Compound	System	Method	Remark	Calculated ⟨E$_{IB}$⟩ − E$_{V}$ of the lowest minority-spin gap impurity band [eV]	Calculated lower edge of the lowest minority-spin in-gap impurity band relative to the VBM [eV]	Calculated lowest minority-spin in-gap IB top above the VBM [eV]	Fractional occupancy of the lowest in-gap impurity band in the minority spin channel [%]	PDOS weight on Hg of the lowest minority-spin in-gap impurity state [%]	Lowest minority-spin in-gap IB weight on Hg's neighbors [%]
GaN (P63mc) at a doping level of 2.7×10²¹ cm⁻³ (6.25% substitution of Ga by Hg)	neutral dopants in a periodic supercell, undoped r2SCAN lattice parameters, without SOC	LAK on r2SCAN geometries	not checked against measurements; the valence band edge is ill-defined	0.12	-0.12	0.91	85	18	49